DFT results

According to optB88-vdW//rev-vdW-DF2, H2* dissociation to 2 H* on Ru(0001) (remark: not checked against measurements) has a surface reaction energy ΔE, each adsorbate in its own cell of -0.67 eV.